Computed values

| Compound | Symmetry | Case | Method | Remark | Result |
|---|---|---|---|---|---|
| FeGa2F9 | P-3m1, trigonal | - | PBE | doubtful | hole effective mass (harmonic mean over directions) 1.498 mₑ |
| Y2Re4SiGeC2 | Amm2 | - | rev-vdW-DF2 | doubtful: the cell and its end members may not have kept one structure | alloy formation enthalpy from the Cmcm parent compounds YRe2SiC and YRe2GeC -0.976 meV atom⁻¹ |
| chalcopyrite-type CuPN2 | - | (110) facet, 4.6 Å thick | r²SCAN | - | avg. NN distance r_NN 1.672 Å; film thickness (nucleus to nucleus) 4.082 Å; smallest interatomic separation 1.538 Å |
| NbMoSSe3 | P3m1, trigonal | neutral niobium vacancy defect (Vac_Nb), supercell of 24 atoms | r2SCAN+rVV10 | - | electronic DOS in a window of about ±0.4 eV centered on the Fermi energy 0.227 states/eV per atom |
| Mg4AlInB12 | Immm | - | PBEsol | - | formation energy 0.0 eV atom⁻¹ |
| CdCuF4 | I4/mcm, tetragonal | - | PBE | - | formation energy -1.8 eV atom⁻¹ |
| CaBi2 | Cmcm | (001) surface, 4.5 Å film | r2SCAN+rVV10 | doubtful: it includes the strain energy of another functional's geometry | surface energy per unit area 0.6 J/m² |
| InAlO3 | R3c | (11-20) surface, 5.2 Å film | PBE | - | calculated smallest direct gap 1.516 eV |